Simulation summary

[DD-PBE0 on HSE06 geometries] 4H-SiC [P63mc], Al on Si's site next to Al on Si's site, 4H polytype, charge 0, spin 1, on the quasi-cubic site of Si and the quasi-cubic site of Si, about Cs symmetry, nucleus: Si with 4 C at 1.86 to 1.90 Å, 3.75 Å from the atom with the most spin (remark: the ground state is unsure; probably depends on the cell's size; the isotropic part lacks core polarization): isotropic part of the ²⁹Si hyperfine tensor = 8.14 MHz, ²⁹Si dipolar hyperfine coupling T (A∥ = a_iso + 2T) = -0.34 MHz
[DD-PBE0 on HSE06 geometries] silicon-I, Cl interstitial defect, charge 0, spin 1/2, about C2 symmetry, nucleus: Si with 4 Si at 2.30 to 2.38 Å, 2.37 Å from the atom with the most spin, mean of 2 alike (remark: the cell is far too small for this state; sensitive to the k-mesh; the isotropic part lacks core polarization): isotropic part of the ²⁹Si hyperfine tensor = -17.5 MHz, ²⁹Si dipolar hyperfine coupling T (A∥ = a_iso + 2T) = -1.07 MHz